monoclinic Mg5Ir (C2/m) by r²SCAN -> real relative permittivity (n² − k²) at 633 nm -10, imaginary part of the dielectric function at 633 nm 18
Lu3CuO6 (P-1) by r²SCAN -> minimum copper–oxygen bond distance d_min 1.83 Å, minimum lutetium–oxygen bond distance d_min 2.16 Å